Simulation summary

| compound | system | method | remark | initial-state Ga 1s core-level shift (CLS) from the mean Ga binding energy in the defect-free film [eV] | change in the atom's initial-state Ga 1s binding energy on introducing the defect [eV] |
|---|---|---|---|---|---|
| amorphous In-Ga-Zn oxide (In:Ga:Zn = 2:1:2) | Ga atom (bonded to 5 O; 3.86 Å from the defect) at interstitial H (charge -1; as a hydroxyl; nearest metals In at 2.6 Å, In at 2.6 Å, Zn at 2.8 Å, In at 2.9 Å and Zn at 3.1 Å) | r2SCAN | not checked against measurements; a learned potential made the glass; it may ionize in a larger cell; metals trap two of the electrons, and in HSE06 such forms are almost never as stable as charge +1; without the cell's charged background, about 0.2 eV higher per unit of positive charge; with the core hole its sign may differ | 0.21 | -0.04 |